Simulation summary

Compound  Symmetry  Case  experiment  Method  Calculated widest gap in the density of states around E$_{F}$ [eV]  Calculated ε(lowest unoccupied) − ε(highest occupied) [eV]
Ga4NP3  Pmm2  S substituting for P (site 1 of 2), 1 in 12  -  HSE  0.591  0.000
CdSiP$_{2}$ chalcopyrite  -  Ru$_{\mathrm{Cd}}$, 1 out of 8  undoped CdSiP2 (chalcopyrite, I-42d): band gap = 2.2 eV (0 K)  vdW-DF3-opt2  0.282  0.000